Simulation summary

HSE06 gives PbCl2-type O2Th a magnetic moment of 0.00 μB per atom. r²SCAN predicts that AuLaO2 in R-3m, No. 166 has a magnetic moment of 0.00 μB per atom. r²SCAN predicts that CuLaRhSn2 in P4/nmm, No. 129 has a magnetic moment of 0.00 μB per atom. r²SCAN gives Mg2NiSi in P63/mmc, No. 194 a magnetic moment of 0.00 μB per atom. r²SCAN gives AsSSeTi in P-3m1, No. 164 a magnetic moment of 0.00 μB per atom. r²SCAN gives β-AlLi5O4 a magnetic moment of 0.00 μB per atom. HSE06+D3 predicts that BrOPbTl in P4/nmm, No. 129 has a magnetic moment of 0.00 μB per atom. r²SCAN gives C4CuTi2W3 in P-6m2, No. 187 a magnetic moment of 0.00 μB per atom.